DFT results

Compound, Space group, Case, Functional, ⁶⁷Zn electric quadrupole coupling e²qQ/h [MHz], N↑ − N↓ in the atom's Voronoi cell [electrons]
wurtzite ZnO, P63mc, "Rh on Zn's site, charge +2, spin 1/2, about Cs symmetry, nucleus: Zn with 4 O at 1.92 to 2.09 Å, 3.0 Å from the atom with the most spin, mean of 2 alike", DD-PBE0 on HSE06 geometries, 31.5, -0.001